Computed values

With r²SCAN molecular dynamics, we obtain for the recoil ejection of Si from the surface of bare Si(100), with buckled dimers (p(2×2)) (kick along the outward normal to the Si atom, which has 4 Si-Si bonds to the surface and lies 1.46 Å below the highest atom, 1.18 nm² cell at 0 K, one trajectory after a recoil of 10.49 eV) an out-of-plane kinetic energy of the silicon atom at 6.46 fs of 9.32 eV, an out-of-plane kinetic energy of the silicon atom at 13.54 fs of 7.24 eV, an out-of-plane kinetic energy of the silicon atom at 20.03 fs of 6.03 eV, an out-of-plane kinetic energy of the silicon atom at 28.39 fs of 5.06 eV, an out-of-plane kinetic energy of the silicon atom at 37.37 fs of 4.32 eV and an out-of-plane kinetic energy of the silicon atom at 47.3 fs of 3.36 eV.
Calculations on h-BN-like Ga₀.₇₅Sc₀.₂₅N with 16.7% La substitution on the cation sublattice, layers constrained to be planar (stress-free, one quasi-random Ga28Sc12La8N48 cell) with DFT-PBEsol (remark: not checked against measurements) yield a unit-cell dimension a of 3.565 Å and a unit-cell dimension along the c axis of 4.770 Å.